DFT results

LiIn2Sn (Fm-3m, No. 225) | rev-vdW-DF2 (remark: doubtful) | average vF: 6.473 10⁵ m/s
rutile TiO2 (P4_2/mnm, No. 136) | DFT-PBEsol | energy relative to the P6222 phase: -106.2 meV atom⁻¹
HfIr2NiSi4 (Pm, No. 6), under biaxial strain of +1.6% in the (010) plane | MS2 | calculated energy gap: 0.0 eV
TaVSiGe (Pmm2, No. 25) | DFT-PBE | calculated energy gap: 0.0 eV